compound  symmetry  lab value  theory  ΔHf [eV per atom]
Cl1 Sb2 Se1  R-3m  -  r2SCAN+rVV10  -0.4
Sr3CaPt  Cm  -  r2SCAN  -0.4
Ba4Ga3Si  Amm2  -  optB86b-vdW  -0.4
YTh3  C2/m  -  r2SCAN  0.0
CaPt4Si2  P42/mnm  -  r2SCAN  -0.9
S1 Se2 Y2  Immm  -  r2SCAN  -2.2
strontium orthoborate  R-3c  -  HSE06  -3.0
Ba7 O2 Tl3  Cmmm  -  r2SCAN+rVV10  -1.3
Ni(BF4)F  C2/c  -  r2SCAN+U  -2.7
B4 Fe2 Mn1  Immm  -  r2SCAN+rVV10  -0.3
barium antimonate  P-31m  -  PBE0  -1.9
rock-salt CaS  Fm-3m  formation enthalpy = -473.2 kJ/mol (298 K)  r2SCAN+rVV10  -2.5
Mn7 N2 Zn1  P4/mmm  -  r2SCAN  -0.4
NiAs-type IrSb  -  -  PBEsol  -0.2
C3 Hf4 O1  Cmmm  -  r2SCAN  -1.6
Ru4Rh5  I4/mmm  -  r2SCAN  0.0
Ga1 Nd1 O4 Sr1  I4mm  -  BEEF-vdW  -2.7
Sr4Cu2O7  P21/c  -  r2SCAN  -2.2
B1 F2 O3 Ra1 Sc1  P-62c  -  r2SCAN  -3.5
magnesium fluorosilicate  R-3  -  r2SCAN  -3.6
V3Si2O8  Cmce  -  r2SCAN+U+rVV10  -2.7
Ga1 O6 Te1 Y1  P-31c  -  r2SCAN  -2.2
bismuth tantalate  Pnna  -  HSE06  -2.3
CaCu2O3  Pmmn  -  r2SCAN+U  -1.6
Sr5Bi3O  I4/mcm  -  r2SCAN  -1.5
Ag1 Co1 O4 P1  P-1  -  r2SCAN+U  -1.8
Cu2 S1 Se3 Si1 Zn1  P1  -  r2SCAN  -0.5
tetrasulfur dinitride  P42nm  -  r2SCAN+rVV10  0.4
In3 Mn1 Pt12  P4/mmm  -  r2SCAN  -0.4
Co1 Ge3 Pr1  I4mm  -  r2SCAN  -0.5
quicklime  F-43m  CaO (rock-salt, Fm-3m): formation enthalpy = -151.9 kcal/mol, or -3.294 eV/atom (298 K)  HSE06  -2.8
Y3AlO  Pm-3m  -  r2SCAN+U  -1.5